Calculated properties

r²SCAN gives Er$_2$PdGa$_3$ [Cm, monoclinic] a line resistivity at 8 nm linewidth and 300 K (square cross-section, r2SCAN with any spin-orbit coupling correction) of 49.5 μΩ-cm, an electron transport relaxation time τ$_{tr}$ at 300 K (Drude model, r2SCAN, incl. any SOC correction) of 9.1 fs, an electrical resistivity due to phonon scattering at 77 K in the Ziman approximation, using r2SCAN with any correction for spin-orbit interaction of 8.20 μΩ-cm, a ħω_p (r2SCAN, incl. any SOC correction) of 3.58 eV, a temperature coefficient of the phonon-limited resistivity at 300 K of 0.349 % per K and a r2SCAN electrical resistivity anisotropy ratio (max/min, including any SOC correction) of 1.71.

r²SCAN predicts that ordered Sc$_{1.5}$Al$_{0.5}$N [P6$_3$/mmc, hexagonal] has a line resistivity at 8 nm linewidth and 300 K (square cross-section, r2SCAN with any spin-orbit coupling correction) of 31.5 μΩ-cm, an electron transport relaxation time τ$_{tr}$ at 300 K (Drude model, r2SCAN, incl. any SOC correction) of 10.5 fs, an electrical resistivity due to phonon scattering at 77 K in the Ziman approximation, using r2SCAN with any correction for spin-orbit interaction of 4.61 μΩ-cm, a ħω_p (r2SCAN, incl. any SOC correction) of 3.94 eV, a relative increase in electron-phonon resistivity with temperature at 300 K in r²SCAN (spin-orbit correction included, if any) of 0.381 % per K and a r2SCAN electrical resistivity anisotropy ratio (max/min, including any SOC correction) of 11.02.

r²SCAN gives Ba$_2$CuGeSi$_2$ [Pmm2, orthorhombic] (spin-orbit: if heavy) a line resistivity at 8 nm linewidth and 300 K (square cross-section, r2SCAN with any spin-orbit coupling correction) of 67.0 μΩ-cm.

r²SCAN gives V$_2$B$_3$ [Cmcm, orthorhombic] a line resistivity at 8 nm linewidth and 300 K (square cross-section, r2SCAN with any spin-orbit coupling correction) of 20.4 μΩ-cm, an electron transport relaxation time τ$_{tr}$ at 300 K (Drude model, r2SCAN, incl. any SOC correction) of 17.8 fs, an electrical resistivity due to phonon scattering at 77 K in the Ziman approximation, using r2SCAN with any correction for spin-orbit interaction of 0.48 μΩ-cm, a ħω_p (r2SCAN, incl. any SOC correction) of 4.60 eV, a relative increase in electron-phonon resistivity with temperature at 300 K in r²SCAN (spin-orbit correction included, if any) of 0.489 % per K and a r2SCAN electrical resistivity anisotropy ratio (max/min, including any SOC correction) of 1.57.

r²SCAN gives Sc$_2$InO [Cmcm, orthorhombic] a line resistivity at 8 nm linewidth and 300 K (square cross-section, r2SCAN with any spin-orbit coupling correction) of 39.4 μΩ-cm, an electron transport relaxation time τ$_{tr}$ at 300 K (Drude model, r2SCAN, incl. any SOC correction) of 13.7 fs, an electrical resistivity due to phonon scattering at 77 K in the Ziman approximation, using r2SCAN with any correction for spin-orbit interaction of 6.51 μΩ-cm, a Drude plasma frequency calculated with r2SCAN of 2.79 eV, a relative increase in electron-phonon resistivity with temperature at 300 K in r²SCAN (spin-orbit correction included, if any) of 0.384 % per K and a r2SCAN electrical resistivity anisotropy ratio (max/min, including any SOC correction) of 4.46.

r²SCAN gives Sc$_3$P$_2$ [Pnma, orthorhombic] a line resistivity at 8 nm linewidth and 300 K (square cross-section, r2SCAN with any spin-orbit coupling correction) of 48.1 μΩ-cm, an electron transport relaxation time τ$_{tr}$ at 300 K (Drude model, r2SCAN, incl. any SOC correction) of 19.0 fs, an electrical resistivity due to phonon scattering at 77 K in the Ziman approximation, using r2SCAN with any correction for spin-orbit interaction of 6.89 μΩ-cm, a ħω_p (r2SCAN, incl. any SOC correction) of 1.97 eV, a relative increase in electron-phonon resistivity with temperature at 300 K in r²SCAN (spin-orbit correction included, if any) of 0.390 % per K and a maximum-to-minimum directional resistivity ratio of 3.89.

r²SCAN predicts that BaCuSi [P2$_1$3, cubic] has a line resistivity at 8 nm linewidth and 300 K (square cross-section, r2SCAN with any spin-orbit coupling correction) of 145.4 μΩ-cm, an electron transport relaxation time τ$_{tr}$ at 300 K (Drude model, r2SCAN, incl. any SOC correction) of 12.5 fs, an electrical resistivity due to phonon scattering at 77 K in the Ziman approximation, using r2SCAN with any correction for spin-orbit interaction of 15.40 μΩ-cm, a ħω_p (r2SCAN, incl. any SOC correction) of 2.02 eV, a relative increase in electron-phonon resistivity with temperature at 300 K in r²SCAN (spin-orbit correction included, if any) of 0.365 % per K and a maximum-to-minimum directional resistivity ratio of 1.00.

r²SCAN gives TiVC$_2$ [R$\bar{3}$m, rhombohedral] a line resistivity at 8 nm linewidth and 300 K (square cross-section, r2SCAN with any spin-orbit coupling correction) of 38.9 μΩ-cm, an electron transport relaxation time τ$_{tr}$ at 300 K (Drude model, r2SCAN, incl. any SOC correction) of 7.5 fs, an electrical resistivity due to phonon scattering at 77 K in the Ziman approximation, using r2SCAN with any correction for spin-orbit interaction of 1.88 μΩ-cm, a ħω_p (r2SCAN, incl. any SOC correction) of 4.84 eV, a relative increase in electron-phonon resistivity with temperature at 300 K in r²SCAN (spin-orbit correction included, if any) of 0.464 % per K and a maximum-to-minimum directional resistivity ratio of 1.17.

r²SCAN gives V3B2 [P4/mbm] a line resistivity at 8 nm linewidth and 300 K (square cross-section, r2SCAN with any spin-orbit coupling correction) of 19.9 μΩ-cm, an electron transport relaxation time τ$_{tr}$ at 300 K (Drude model, r2SCAN, incl. any SOC correction) of 30.4 fs, an electrical resistivity due to phonon scattering at 77 K in the Ziman approximation, using r2SCAN with any correction for spin-orbit interaction of 0.33 μΩ-cm, a ħω_p (r2SCAN, incl. any SOC correction) of 4.08 eV, a relative increase in electron-phonon resistivity with temperature at 300 K in r²SCAN (spin-orbit correction included, if any) of 0.484 % per K and a r2SCAN electrical resistivity anisotropy ratio (max/min, including any SOC correction) of 1.74.

r²SCAN predicts that CaNiIn2 [Cmcm] has a line resistivity at 8 nm linewidth and 300 K (square cross-section, r2SCAN with any spin-orbit coupling correction) of 21.6 μΩ-cm, an electron transport relaxation time τ$_{tr}$ at 300 K (Drude model, r2SCAN, incl. any SOC correction) of 15.2 fs, an electrical resistivity due to phonon scattering at 77 K in the Ziman approximation, using r2SCAN with any correction for spin-orbit interaction of 2.75 μΩ-cm, a ħω_p (r2SCAN, incl. any SOC correction) of 4.65 eV, a relative increase in electron-phonon resistivity with temperature at 300 K in r²SCAN (spin-orbit correction included, if any) of 0.351 % per K and a r2SCAN electrical resistivity anisotropy ratio (max/min, including any SOC correction) of 2.41.

r²SCAN gives Ni3N [P6322] a line resistivity at 8 nm linewidth and 300 K (square cross-section, r2SCAN with any spin-orbit coupling correction) of 24.0 μΩ-cm, an electron transport relaxation time τ$_{tr}$ at 300 K (Drude model, r2SCAN, incl. any SOC correction) of 18.6 fs, an electrical resistivity due to phonon scattering at 77 K in the Ziman approximation, using r2SCAN with any correction for spin-orbit interaction of 3.72 μΩ-cm, a ħω_p (r2SCAN, incl. any SOC correction) of 3.03 eV, a relative increase in electron-phonon resistivity with temperature at 300 K in r²SCAN (spin-orbit correction included, if any) of 0.393 % per K and a maximum-to-minimum directional resistivity ratio of 2.51.

r²SCAN gives Ho$_5$AsS$_5$ [C2/m, monoclinic] a line resistivity at 8 nm linewidth and 300 K (square cross-section, r2SCAN with any spin-orbit coupling correction) of 35.3 μΩ-cm, an electron transport relaxation time τ$_{tr}$ at 300 K (Drude model, r2SCAN, incl. any SOC correction) of 12.5 fs, a ρ$_{ph}$(77 K) from Ziman's resistivity formula of 3.86 μΩ-cm, a ħω_p (r2SCAN, incl. any SOC correction) of 3.99 eV, a relative increase in electron-phonon resistivity with temperature at 300 K in r²SCAN (spin-orbit correction included, if any) of 0.365 % per K and a r2SCAN electrical resistivity anisotropy ratio (max/min, including any SOC correction) of 1.53.

r²SCAN predicts that YRhGa$_3$Ge [I4mm, tetragonal] has a line resistivity at 8 nm linewidth and 300 K (square cross-section, r2SCAN with any spin-orbit coupling correction) of 37.7 μΩ-cm, an electron transport relaxation time τ$_{tr}$ at 300 K (Drude model, r2SCAN, incl. any SOC correction) of 9.1 fs, an electrical resistivity due to phonon scattering at 77 K in the Ziman approximation, using r2SCAN with any correction for spin-orbit interaction of 6.28 μΩ-cm, a Drude plasma frequency calculated with r2SCAN of 4.03 eV, a relative increase in electron-phonon resistivity with temperature at 300 K in r²SCAN (spin-orbit correction included, if any) of 0.351 % per K and a r2SCAN electrical resistivity anisotropy ratio (max/min, including any SOC correction) of 3.08.

r²SCAN gives Sr$_2$ZnAl$_7$ [P$\bar{4}$m2, tetragonal] a line resistivity at 8 nm linewidth and 300 K (square cross-section, r2SCAN with any spin-orbit coupling correction) of 34.3 μΩ-cm, an electron transport relaxation time τ$_{tr}$ at 300 K (Drude model, r2SCAN, incl. any SOC correction) of 15.3 fs, an electrical resistivity due to phonon scattering at 77 K in the Ziman approximation, using r2SCAN with any correction for spin-orbit interaction of 2.82 μΩ-cm, a ħω_p (r2SCAN, incl. any SOC correction) of 4.17 eV, a relative increase in electron-phonon resistivity with temperature at 300 K in r²SCAN (spin-orbit correction included, if any) of 0.370 % per K and a r2SCAN electrical resistivity anisotropy ratio (max/min, including any SOC correction) of 6.59.

r²SCAN gives Ti$_5$Al$_2$C$_2$N [R$\bar{3}$m, rhombohedral] a line resistivity at 8 nm linewidth and 300 K (square cross-section, r2SCAN with any spin-orbit coupling correction) of 36.7 μΩ-cm, an electron transport relaxation time τ$_{tr}$ at 300 K (Drude model, r2SCAN, incl. any SOC correction) of 18.5 fs, a ρ$_{ph}$(77 K) from Ziman's resistivity formula of 1.64 μΩ-cm, a ħω_p (r2SCAN, incl. any SOC correction) of 3.04 eV, a relative increase in electron-phonon resistivity with temperature at 300 K in r²SCAN (spin-orbit correction included, if any) of 0.449 % per K and a r2SCAN electrical resistivity anisotropy ratio (max/min, including any SOC correction) of 3.06.